Formula  Space group  Case  Theory  Remark  Result  experiment
AgCu2NbSe4  P-42m  -  ensemble Monte Carlo (on r2SCAN's valleys corrected by HSE06)  -  drop in electron drift velocity from its peak to its value at twice the peak field 13 %; maximum electron drift velocity 0.28 10⁷ cm/s; applied field needed to bring electrons to 90% of their highest drift velocity 54 kV/cm; μ_e along the field (Monte Carlo) 71 cm²/Vs; average energy per electron in an electric field of 100 kV/cm 0.129 eV; electron v_avg from x = 0 to 50 nm under an applied field of 100 kV/cm 0.31 10⁷ cm/s  -
Ho5Tl2Sb2  Cmce  -  GGA-PBEsol  -  mean atomic volume 27.0 Å3/atom  -
NiPt2  Pnma  (010) facet  r²SCAN  -  surface energy σ 1.94 J m⁻²  -
Na2PdSe2  Cmc2_1  -  HSE06+D3  -  calculated minimum direct energy gap 2.21 eV; density ρ 4.96 g/cc; formation energy with respect to competing phases -43 meV per atom  -
Li3Ag2  P4/mmm  -  r2SCAN+rVV10  -  compression modulus 30 GPa  -
Cu6CrO8Cl  Fm-3m  -  r2SCAN+U  -  modulus of rigidity (G) 56 GPa; Young's modulus E 151 GPa  -
Nb3GaN  Cmcm  temperature: 300, mass of: N, mass: 70.0  Boltzmann equation in r2SCAN, with N's mass set to 70  -  mean phonon Γ/ω at 300 K (r2SCAN BTE, atomic mass of one species altered) 0.47 %; coherence fraction κ_C/(κ_P + κ_C) at 300 K from r2SCAN BTE calculations with one element's mass modified 1.25 %; four-phonon contribution to the total scattering rate of heat-carrying phonons at 300 K with one element's mass modified (BTE, r2SCAN) 4.7 %; κ-weighted median phonon MFP at 300 K with mass substitution on one element (Boltzmann transport, r2SCAN meta-GGA) 36.7 nm  -
Li2Cu3  P-1  (101) facet  r²SCAN  -  surface energy σ 0.89 J m⁻²  -
CdInAsS  Pca21  -  r2SCANh  without LO-TO splitting  top zone-centre optical mode 282 cm⁻¹  -
Pt5B2  C2/c  wavelength: 633, thickness: 10  GGA-PBEsol  -  color coordinate b* 8; CIELAB chroma 8; integrated solar absorptance A_sol of an optically flat surface 41 %; visible light transmission (VLT) at 10 nm film thickness 30 %; hyperbolic bandwidth 0.00 eV; reflectivity difference ΔR between polarisations at λ = 633 nm 10 points  -
Mn2Fe3Al3  Immm  (001) facet  r²SCAN  -  surface energy σ 1.83 J m⁻²  -
SbAsS3  Pnma  (001) surface  r2SCAN+rVV10  -  ionization energy 5.70 eV  -
MgHf3N4  R-3m  element: Mg  r2SCAN, harmonic  -  single-axis r.m.s. atomic displacement √⟨u²⟩ of Mg at T = 298 K (r2SCAN meta-GGA) 0.073 angstrom  -
Ag2TeS3  Cc  -  HSE  -  calculated minimum direct energy gap 1.97 eV; calculated band gap with SOC 1.94 eV  -
CuGaSiSe4  I-4  -  r²SCAN  -  a-axis lattice thermal conductivity at 300 K (r2SCAN, phonon BTE) 6.40 W/mK; κ_L along b at 300 K (r2SCAN, phonon BTE) 6.40 W/mK; κ_L along c at 300 K (r2SCAN-BTE) 8.98 W/mK; Λ_50 at 300 K (phonon BTE, r2SCAN) 125.2 nm; isotopically pure average lattice thermal conductivity at 300 K (r2SCAN, BTE) 7.39 W/mK; 4-phonon to total scattering rate ratio for heat-carrying modes (phonon BTE, r2SCAN, 300 K) 10.0 %  -
Mo6Fe11C5  C2/m  (11-1) facet  r²SCAN  -  surface energy σ 2.72 J m⁻²  -
Ca4PBr5  C2/m  -  HSE  -  calculated electronic band gap 2.94 eV  -
cubic CeO2  -  (111) facet  r²SCAN  -  surface energy σ 0.86 J m⁻²  CeO2 (Fm-3m): mean surface energy 1.16 J/m² (surface enthalpy, anhydrous surface, averaged over facets, calorimetry on nanoparticles)
defect chalcopyrite CoGa2S4  -  -  HSE  -  mean free path above which phonons carry half of the heat at 300 K (Boltzmann transport, HSE06) 156.1 nm; 4ph share of the total scattering rate of heat-carrying phonons at 300 K (HSE06 phonon BTE) 6.9 %  -
InAlO3  P6_3/mmc  -  r2SCAN+rVV10 with independent particles and HSE06's gap, where absorption reaches 1 per μm  by direct transitions alone, 0.35 eV above the indirect gap  threshold energy hν for an absorption coefficient of 1 per micron 4.46 eV  -
Sr3Sc4O9  R3  -  r2SCAN0  without LO-TO splitting  top zone-centre optical mode 758 cm⁻¹  -
Lu2NS  P6_3/mmc  -  the Boltzmann equation for a metal (r2SCAN, scaled by Ziman's formula, with PBEsol's spin-orbit correction)  -  phonon-limited resistivity at 77 K from the Ziman formula (r2SCAN, including any spin-orbit correction) 4.13 uOhm cm  -
La4Bi2O  I4/mmm  -  r²SCAN  -  mean interband contribution to Im ε between 800 and 2500 nm 21.7; average C_abs/V of a small sphere in water (λ = 700–1350 nm) 10.5 μm² per μm³; average C_abs/V of a small sphere in water (λ = 400–700 nm) 14.4 μm² per μm³  -
wurtzite ZnTe  -  temperature: 600, bands: hse06, carriers: holes, doping: 19  strained cells' stresses (r2SCAN+rVV10)  -  longitudinal elastic modulus (AMSET input) 85 GPa  -
Fe3CoGa  R-3m  -  r2SCAN, with independent particles  -  imaginary refractive index k of the film at 248 nm 2.01; film RI at 248 nm 1.60  -
Y2AgTe  R-3m  temperature: 300  Boltzmann equation in r2SCAN  without scattering by electrons; metallic, and in good metals electrons carry most of the heat; the lattice part leaves out scattering by electrons, so may be too high  average lattice thermal conductivity at 300 K (r2SCAN) 3.6 W/mK; lattice thermal conductivity along the least conductive direction at 300 K (BTE, r2SCAN) 3.30 W/mK; ratio of largest to smallest principal lattice thermal conductivity at 300 K from the phonon Boltzmann equation at the r²SCAN level 1.26  -
Bi4TeS5  C2/m  -  r2SCAN, of the electrons alone, at long wavelengths  -  refractive index anisotropy (Δn) 1.064; optical index n 4.178  -
ZrMnIr  Imma  j: 1.15, double counting: fixed, bands: r2scan, kelvin: 600  r2SCAN+DMFT at 600 K with J = 1.15 eV and a fixed double counting  -  relative change in resistivity for a tenfold reduction in the assumed scattering rate 6 %; DMFT power factor in the paramagnetic state at 600 K 0.0 μW/(cm K²); paramagnetic DMFT electronic thermal conductivity at 600 K 11.9 W/mK  -
Y2Ni3Sn5  Cmc2_1  -  r²SCAN  -  ΔH_f -0.48 eV atom⁻¹  -
Mn3Cr2Si3O12  Ia-3d  -  r2SCAN+U  -  ΔH_f -2.63 eV atom⁻¹  -
Ba2CuGa  R3m  -  rev-vdW-DF2  -  net spin moment 0.00 μB/atom  -
Mn2ScO5  Cmcm  (110) surface  r²SCAN  -  surface energy σ 0.72 J m⁻²  -